DFT results

compound	space group	case	method	remark	result
intermetallic NiSn₂(010) slab	Pnma, No. 62	film 8.0 angstroms in thickness	LDA	-	computed band-gap energy 0.00 eV
intermetallic VW₃(110) slab	Fm3̄m, No. 225	film 4.4 angstroms in thickness	MACE-MPA-0 (machine-learned potential)	-	γ_surf 3.09 J/m^2
BaAgAsTe₃(110) slab	P2₁/m, No. 11	film 11.6 angstroms in thickness	TM	-	ionization potential 4.11 eV
hafnium cobalt germanide (Hf₄Co₇Ge₆)	Im3̄m, No. 229	Cd_Ge center, 16.7% Cd doping	OFR2	-	density of electronic states g(E) within roughly 0.4 eV on either side of the Fermi level 0.549 states/eV per atom
Pb₂Sb₂O₄ICl	Amm2, No. 38	-	GGA-PBEsol	-	mean high-frequency relative permittivity 6.550; isotropically averaged refractive index n(λ → ∞) 2.559
Ba2Cu3VS6	C2/c	Cl substituting for S (4-fold site), 1 in 12	AM05+U	-	total magnetization of the cell 1 μ_B; largest local magnetic moment (spin contribution) 1.200 μ_B
beryllium zinc telluride (BeZnTe₂)	P3m1, No. 156	(112̄0) face, film 8.2 angstroms in thickness	HSE12s	doubtful: it includes the strain energy of another functional's geometry	γ_surf 0.25 J/m^2
iron silicide (Fe₅Si₃)	P6₃/mcm, No. 193	Pd_Si center, 16.7% Pd doping	HSEsol	-	density of electronic states g(E) within roughly 0.4 eV on either side of the Fermi level 0.311 states/eV per atom; DOS spin polarization near E_F -40.97 %; total magnetization of the cell 25.13 μ_B; largest local magnetic moment (spin contribution) 3.025 μ_B
NiAs-type ScTe	P63/mmc	B substituting for Te, 25% B	LDA	-	density of electronic states g(E) within roughly 0.4 eV on either side of the Fermi level 0.800 states/eV per atom
strontium bismuth arsenide (Sr₅BiAs₂)	Fmmm, No. 69	-	vdW-DF3-opt2	-	density of electronic states g(E) within roughly 0.4 eV on either side of the Fermi level 0.306 states/eV per atom
scandium ruthenium silver carbide (Sc₂RuAgC)	P4/mmm, No. 123	N_C center, 1 out of 6	HSE	-	density of electronic states g(E) within roughly 0.4 eV on either side of the Fermi level 0.390 states/eV per atom
D019 MoIr₃	-	La_Mo center, 1 out of 6	PET-MAD-S 1.6 (machine-learned potential)	-	substitutional energy 1.20 eV